Calculated properties

cubic Nb (columbium) (#229), neutral vacancy, 32-atom cell, from the pure elements / MACE-MPA-0 (machine-learned potential) / formation energy 2.69 eV; vs lab value: Nb (bcc, Im-3m): vacancy formation energy = 2.7 eV
trigonal GaAl5N6 (#156), neutral oxygen interstitial, 48-atom cell, from the pure elements / r2SCAN+D4 (remark: doubtful: it includes the strain energy of another functional's geometry) / formation energy 1.28 eV
cubic spinel trigermanium tetranitride, neutral missing germanium atom (6-fold site), 28-atom cell, Ge-rich / PBE (remark: doubtful: the run may have ended in a false, metastable or unconverged electronic or spin state) / formation energy 7.22 eV
cubic MgZn3Te4 (#215), neutral hydrogen interstitial, 32-atom cell, from the pure elements / PBE / formation energy 1.73 eV
monoclinic SnGeSi2O8 (#12), neutral missing silicon atom, 36-atom cell, from the pure elements / WC (remark: doubtful: it includes the strain energy of another functional's geometry) / formation energy 13.35 eV
CdBe4SSe4 (Imm2), neutral Be vacancy (next to 4 Se), 30-atom cell, from the pure elements / PBE / formation energy 3.40 eV
VCoSi (I-4m2), neutral V-on-Co antisite, under -1% of biaxial strain in the (001) plane (on the ordered crystal's own axes), 24-atom cell, from the pure elements / PBEsol / formation energy 4.50 eV
tetragonal CaSeO4 (calcium selenate) (#88), neutral missing oxygen atom, 24-atom cell, from the pure elements / MACE-MPA-0 (machine-learned potential) / formation energy 0.99 eV
trigonal In2GaAl3N6 (#156), neutral hydrogen interstitial, 36-atom cell, from the pure elements / SevenNet-0 (machine-learned potential) / formation energy 0.43 eV
ZrWN2 (P-6m2), neutral N vacancy (next to 3 W and 2 Zr), 32-atom cell, from the pure elements / r²SCAN (remark: doubtful: it includes the strain energy of another functional's geometry) / formation energy 1.42 eV
Ti2GaAs3 (P-6m2), neutral Ti-on-Ga antisite, 24-atom cell, from the pure elements / PBEsol / formation energy -1.78 eV
orthorhombic TiIrSi2 (#26), neutral missing titanium atom, 32-atom cell, from the pure elements / r²SCAN / formation energy 1.34 eV